Calculated properties

| crystal | method | remark | result |
|---|---|---|---|
| InGaN$_{2}$(100) [Pmc2$_{1}$] [wurtzite (11-20)]/silicon triboride (110) [Imma] | r2SCAN+rVV10 | - | work of separation 2.85 J/m²; shortest distance across 1.42 Å; interface dipole -0.42 eV |
| Mg(0001) on N-ended Ta2N(11−21) (ε-Fe2N structure) | r2SCAN+rVV10 | - | work of separation 1.89 J/m²; work of adhesion (at most twice the metal's surface energy) 1.33 J/m²; contact angle 0 degrees; spacing 1.35 Å |
| dititanium nitride (210) [P4$_{2}$/mnm]/Ir$_{3}$Si$_{4}$(100) [Pnma] | r2SCAN+rVV10 | - | work of separation 4.03 J/m²; shortest distance across 2.41 Å; contact potential -0.50 eV |
| diiron boride (101) [I4/mcm]/Nb$_{5}$Se$_{4}$(100) [I4/m] | r2SCAN+rVV10 | - | work of separation 1.92 J/m²; shortest distance across 2.30 Å; contact potential 0.13 eV |
| tin(100) in contact with orthorhombic perovskite-structured lanthanum scandate (001) | r2SCAN+rVV10 | this method failed a lab check: a work of adhesion's change between two substrates | work of separation 0.81 J/m²; work of adhesion (at most twice the metal's surface energy) 0.81 J/m²; contact angle 68 degrees |
| tantalum hemicarbide (10-10) [P-3m1]/lanthanum oxysulfide (01-11) [P-3m1] | r2SCAN+rVV10 | this method failed a lab check: work of separation | work of separation 1.83 J/m² |
| lanthanum fluoride selenide (10-10) [P6$_{3}$/mmc]/zirconia(111) [P2$_{1}$/c] | r2SCAN+rVV10 | - | work of separation 0.84 J/m²; shortest distance across 2.04 Å; interface dipole -0.14 eV |
| Sc$_{3}$InN(100) [Pm-3m]/calcium sulfide (100) [Fm-3m] | r2SCAN+rVV10 | this method failed a lab check: work of separation | work of separation 0.78 J/m² |
| Y$_{2}$MoO$_{6}$(100) [C2/c]/AlGaN$_{2}$(100) [Pmc2$_{1}$] [wurtzite (11-20)] | r2SCAN+rVV10 | - | work of separation 2.97 J/m²; shortest distance across 1.75 Å; interface dipole -0.58 eV |
| CaAg(010) [Cmcm]/titanium silicon carbide (0001) [P6$_{3}$/mmc] | r2SCAN+rVV10 | - | work of separation 2.22 J/m²; shortest distance across 2.68 Å; contact potential -1.98 eV |
| Fe$_{3}$Al$_{2}$Si$_{4}$(001) [Cmcm]/Ta$_{2}$AlC(0001) [P6$_{3}$/mmc] | r2SCAN+rVV10 | - | work of separation 4.69 J/m²; shortest distance across 2.47 Å; contact potential -1.18 eV |
| lead bromide (001) [Pnma]/molybdenum disulfide (0001) [R3m] | r2SCAN+rVV10 | - | work of separation 0.25 J/m²; shortest distance across 3.30 Å; interface dipole -0.06 eV |
| silver cobalt oxide (0001) [P6$_{3}$/mmc]/molybdenum diselenide (0001) [P6$_{3}$/mmc] | r2SCAN+rVV10 | - | work of separation 0.98 J/m²; shortest distance across 2.42 Å; interface dipole -0.35 eV |
| diplatinum silicide (112) [I4/mmm]/Si$_{3}$Ge(112) [P-4m2] [diamond structure (110)] | r2SCAN+rVV10 | this method failed a lab check: work of separation | work of separation 2.87 J/m² |
| iron carbide (010) [Pnma]/ditantalum nitride (0001) [P-31m] | r2SCAN+rVV10 | - | work of separation 5.23 J/m²; shortest distance across 2.12 Å; contact potential -0.69 eV |
| silver hexafluorotantalate (001) [P4$_{2}$/mcm]/calcium oxide (100) [Fm-3m] | r2SCAN+rVV10 | - | work of separation 0.88 J/m²; shortest distance across 2.09 Å; interface dipole 0.73 eV |